Formula; Symmetry; System; Method; Remark; Result
CoNiPAs; Pmm2; -; r²SCAN; -; "lattice constant a 3.475 Å; lattice constant b 4.953 Å; lattice constant c 5.988 Å; density 7.203 g/cm³; mean distance to the nearest neighbour 2.323 Å"
SiGe7; P-43m; -0.8% biaxial strain in the (111) plane; GGA-PBEsol; without LO-TO splitting; top optical phonon 388 cm-1
ZnGeN2; P-6m2; -; vdW-DF; -; energy of formation 0.53 eV/atom
Na9Ga4; Cmcm; +3% biaxial strain in the (001) plane; GGA-PBEsol; -; volume 27.3 Å³/atom
Ti2PdZn; P4/mmm; ε_biax = -1% in the (001) plane; AM05; -; "density of states within about 0.2 eV of the Fermi level 1.037 states/eV per atom; mean Fermi velocity 2.606 10⁵ m/s"
Zn7S5Se2; I-4m2; -; GGA-PBEsol; -; volume 20.0 Å³/atom
Sr3MgFe2O6; P4/mmm; -; PET-OMat-S (machine-learned potential); -; bulk modulus 91 GPa
AuO2; P42/mnm; -; rVV10; -; "mean distance to the nearest neighbour 2.043 Å; lattice constant a 4.642 Å; lattice constant c 3.458 Å; shortest distance from Au to another atom 2.043 Å"
CuScI3Br; Cm; -; LDA; -; energy of formation -1.31 eV/atom
Cr3PtN; Pm-3m; ε_biax = +3.6% in the (111) plane; GGA-PBEsol; doubtful; "energy relative to the unstrained cell 42.50 meV/atom; mean in-plane stress, positive in tension 16.37 GPa"
KBiO2; R-3m; 5 GPa; BLYP; -; mean electron mass 0.36 m_e
TaIrSi2; Pmn21; -; r²SCAN; -; density of states within about 0.2 eV of the Fermi level 0.354 states/eV per atom